crystal & case & theory & remark & result \\
\hline
amorphous In-Ga-Zn oxide (In:Ga:Zn = 1:1:4) & Zn atom (bonded to 4 O; 2.57 Å from the defect) at an O vacancy (charge +2; the missing O was bonded to 1 In and 3 Zn; nearest metals Zn at 2.0 Å, Zn at 2.3 Å, In at 2.4 Å, Zn at 2.6 Å and Zn at 3.3 Å) & LAK on r2SCAN geometries & such values missed their lab check; a learned potential made the glass & ⁶⁷Zn quadrupole coupling constant (C_Q) 20.9 MHz \\
amorphous In-Ga-Zn-O (In:Ga:Zn = 1:1:2) & Zn atom (bonded to 4 O at 1.96 to 2.03 Å), no defects, quench #5 & LAK on r2SCAN geometries & such values missed their lab check; a learned potential made the glass & ⁶⁷Zn quadrupole coupling constant (C_Q) 18.6 MHz \\
amorphous In-Ga-Zn-O (In:Ga:Zn = 2:1:1) & Zn atom (neighbours O at 1.84, 1.87 and 1.98 Å; nearest metal Zn at 2.87 Å; 2.41 Å from the defect) at an O vacancy (charge +2; the missing O was bonded to 2 In, 1 Ga and 1 Zn; nearest metals In at 2.1 Å, Zn at 2.4 Å, Ga at 2.4 Å, In at 2.7 Å and In at 3.5 Å) & LAK on r2SCAN geometries & such values missed their lab check; a learned potential made the glass; the structure isn't a minimum in HSE06 & ⁶⁷Zn quadrupole coupling constant (C_Q) 53.7 MHz; electric field gradient asymmetry parameter 0.42 \\
amorphous In-Ga-Zn-O (In:Ga:Zn = 5:1:6) & Zn atom (bonded to 3 O and 1 H; to 4 O without the defect; 1.65 Å from the defect) at an O vacancy holding one H (charge -1; as H on metal; the missing O was bonded to 2 In and 2 Zn; nearest metals Zn at 2.0 Å, Zn at 2.1 Å, In at 2.1 Å, In at 2.3 Å and In at 3.7 Å) & HSE06 on r2SCAN geometries & such values missed their lab check; a learned potential made the glass; metals trap two of the electrons, and in HSE06 such forms are almost never as stable as charge +1; includes a lasting rearrangement of the glass & ⁶⁷Zn quadrupole coupling constant (C_Q) 25.7 MHz \\
amorphous In-Ga-Zn-O (In:Ga:Zn = 3:1:2) & Zn atom (bonded to 5 O at 1.99 to 2.17 Å), no defects, quench #2 & r2SCAN with semicore states & such values missed their lab check; a learned potential made the glass & ⁶⁷Zn quadrupole coupling constant (C_Q) 7.1 MHz \\
amorphous indium zinc oxide with an atomic In:Zn ratio of 2:1 & Zn atom (bonded to 4 O; 3.23 Å from the defect) at an O vacancy (charge +2; the missing O was bonded to 3 In and 1 Zn; nearest metals In at 2.1 Å, In at 2.2 Å, Zn at 2.3 Å, In at 2.7 Å and Zn at 3.2 Å) & HSE06 on r2SCAN geometries & such values missed their lab check; a learned potential made the glass; includes a lasting rearrangement of the glass & ⁶⁷Zn quadrupole coupling constant (C_Q) 37.7 MHz \\
amorphous InGaZnO4 generated with a cooling rate of 3 K/ps & Zn atom (bonded to 4 O; 2.17 Å from the defect) at an O vacancy (charge +2; the missing O was bonded to 1 In, 1 Ga and 1 Zn; nearest metals Zn at 2.2 Å, Ga at 2.5 Å, In at 2.7 Å, Ga at 3.2 Å and In at 3.4 Å) & HSE06 on r2SCAN geometries & such values missed their lab check; a learned potential made the glass & ⁶⁷Zn quadrupole coupling constant (C_Q) 42.2 MHz \\
amorphous indium zinc oxide with an atomic In:Zn ratio of 1:2 & Zn atom (bonded to 4 O; 3.48 Å from the defect) at interstitial H (charge -1; as a hydroxyl; nearest metals Zn at 2.3 Å, Zn at 2.6 Å, Zn at 2.6 Å, Zn at 2.6 Å and Zn at 2.7 Å) & HSE06 on r2SCAN geometries & such values missed their lab check; a learned potential made the glass; it may ionize in a larger cell; metals trap two of the electrons, and in HSE06 such forms are almost never as stable as charge +1 & ⁶⁷Zn quadrupole coupling constant (C_Q) -7.8 MHz \\
amorphous In-Ga-Zn oxide (In:Ga:Zn = 1:3:6) & Zn atom (bonded to 5 O; 3.60 Å from the defect) at an O vacancy holding two H (charge 0; as two H on metals; the missing O was bonded to 1 In, 1 Ga and 2 Zn; nearest metals Ga at 1.8 Å, Zn at 1.8 Å, Zn at 2.5 Å, In at 2.9 Å and Zn at 3.5 Å) & DFT (r2SCAN) & such values missed their lab check; a learned potential made the glass; includes a lasting rearrangement of the glass & ⁶⁷Zn quadrupole coupling constant (C_Q) 5.4 MHz; electric field gradient asymmetry parameter 0.66 \\
amorphous gallium zinc oxide with an atomic Ga:Zn ratio of 1:2 & Zn atom (with a share of the trapped electrons; neighbours O at 2.07, 2.07 and 2.15 Å; nearest metal Ga at 2.39 Å; 3.21 Å from the defect) at an O vacancy holding one H (charge -1; as H on metal; the missing O was bonded to 2 Ga and 2 Zn; nearest metals Ga at 1.8 Å, Zn at 2.6 Å, Zn at 2.8 Å, Zn at 3.3 Å and Zn at 3.4 Å) & DFT (r2SCAN) & such values missed their lab check; a learned potential made the glass; metals trap two of the electrons, and in HSE06 such forms are almost never as stable as charge +1; includes a lasting rearrangement of the glass & ⁶⁷Zn quadrupole coupling constant (C_Q) -24.4 MHz; electric field gradient asymmetry parameter 0.49 \\
amorphous In-Ga-Zn-O (In:Ga:Zn = 5:1:3) & Zn atom (bonded to 4 O at 1.92 to 2.00 Å), no defects, quench #3 & HSE06 on r2SCAN geometries & such values missed their lab check; a learned potential made the glass & ⁶⁷Zn quadrupole coupling constant (C_Q) 16.6 MHz \\
amorphous In-Zn oxide (In:Zn = 1:1) & Zn atom (bonded to 4 O; 2.25 Å from the defect) at interstitial H (charge -1; as a hydroxyl; nearest metals Zn at 2.3 Å, In at 2.5 Å, In at 2.6 Å, In at 2.8 Å and In at 2.8 Å) & LAK on r2SCAN geometries & such values missed their lab check; a learned potential made the glass; metals trap two of the electrons, and in HSE06 such forms are almost never as stable as charge +1; includes a lasting rearrangement of the glass & ⁶⁷Zn quadrupole coupling constant (C_Q) -11.9 MHz \\
amorphous gallium zinc oxide with an atomic Ga:Zn ratio of 1:1 & Zn atom (bonded to 4 O; 3.25 Å from the defect) at interstitial H (charge +1; as a hydroxyl; nearest metals Zn at 2.3 Å, Zn at 2.4 Å, Zn at 2.5 Å, Zn at 2.8 Å and Zn at 3.2 Å) & LAK on r2SCAN geometries & such values missed their lab check; a learned potential made the glass & ⁶⁷Zn quadrupole coupling constant (C_Q) -15.6 MHz \\
amorphous In-Ga-Zn-O (In:Ga:Zn = 2:1:2) & Zn atom (bonded to 4 O; 3.51 Å from the defect) at an O vacancy (charge 0; the missing O was bonded to 3 In; nearest metals In at 1.8 Å, In at 1.9 Å, In at 2.5 Å, In at 3.2 Å and Zn at 3.5 Å) & HSE06 on r2SCAN geometries & such values missed their lab check; a learned potential made the glass & ⁶⁷Zn quadrupole coupling constant (C_Q) 17.1 MHz \\
amorphous In-Ga-Zn oxide (In:Ga:Zn = 1:2:1) & Zn atom (bonded to 4 O; 2.83 Å from the defect) at interstitial H (charge -1; as H on metal; nearest metals Zn at 1.8 Å, In at 1.9 Å, Zn at 2.8 Å, Ga at 3.0 Å and Zn at 3.2 Å) & HSE06 on r2SCAN geometries & such values missed their lab check; a learned potential made the glass; usually not the lowest form at this charge; includes a lasting rearrangement of the glass & ⁶⁷Zn quadrupole coupling constant (C_Q) -21.6 MHz \\
amorphous In-Zn oxide (In:Zn = 1:5) & Zn atom (with a share of the trapped electrons; neighbours O at 1.91, 1.98 and 2.00 Å; nearest metal Zn at 2.46 Å; 4.1 Å from the defect) at interstitial H (charge -1; as a hydroxyl; nearest metals Zn at 2.4 Å, Zn at 2.5 Å, Zn at 2.5 Å, Zn at 2.5 Å and Zn at 2.6 Å) & DFT (r2SCAN) & such values missed their lab check; a learned potential made the glass; it may ionize in a larger cell; metals trap two of the electrons, and in HSE06 such forms are almost never as stable as charge +1; the sign means little, as η is near 1 & ⁶⁷Zn quadrupole coupling constant (C_Q) -15.0 MHz; electric field gradient asymmetry parameter 0.87 \\
amorphous indium zinc oxide with an atomic In:Zn ratio of 1:3 & Zn atom (bonded to 5 O; 3.70 Å from the defect) at an O vacancy holding one H (charge -1; as H on metal; the missing O was bonded to 1 In and 3 Zn; nearest metals Zn at 1.5 Å, Zn at 1.7 Å, Zn at 1.8 Å, Zn at 2.6 Å and Zn at 2.9 Å) & HSE06 on r2SCAN geometries & such values missed their lab check; a learned potential made the glass; metals trap two of the electrons, and in HSE06 such forms are almost never as stable as charge +1 & ⁶⁷Zn quadrupole coupling constant (C_Q) 18.2 MHz \\
amorphous In-Ga-Zn oxide (In:Ga:Zn = 2:2:1) & Zn atom (bonded to 5 O; to 4 O without the defect; 3.27 Å from the defect) at interstitial H (charge -1; as H on metal; nearest metals Zn at 1.6 Å, In at 1.9 Å, In at 3.0 Å, Zn at 3.3 Å and Zn at 3.3 Å) & LAK on r2SCAN geometries & such values missed their lab check; a learned potential made the glass; usually not the lowest form at this charge; includes a lasting rearrangement of the glass & ⁶⁷Zn quadrupole coupling constant (C_Q) -27.3 MHz \\
amorphous In-Ga-Zn oxide (In:Ga:Zn = 1:3:2) & Zn atom (bonded to 4 O; 2.44 Å from the defect) at interstitial H (charge -1; as H on metal; nearest metals Zn at 1.7 Å, Zn at 1.7 Å, Zn at 2.4 Å, Zn at 3.1 Å and In at 3.1 Å) & LAK on r2SCAN geometries & such values missed their lab check; a learned potential made the glass; usually not the lowest form at this charge & ⁶⁷Zn quadrupole coupling constant (C_Q) 16.4 MHz \\
amorphous In-Ga-Zn oxide (In:Ga:Zn = 4:1:1) & Zn atom (bonded to 4 O at 1.93 to 2.14 Å), defect-free, quenched sample 1 & r2SCAN with semicore states & such values missed their lab check; a learned potential made the glass & ⁶⁷Zn quadrupole coupling constant (C_Q) 25.0 MHz \\
amorphous gallium zinc oxide with an atomic Ga:Zn ratio of 1:5 & Zn atom (bonded to 4 O at 1.94 to 2.07 Å), no defects, quench #1 & r2SCAN with semicore states & such values missed their lab check; a learned potential made the glass & ⁶⁷Zn quadrupole coupling constant (C_Q) -17.9 MHz \\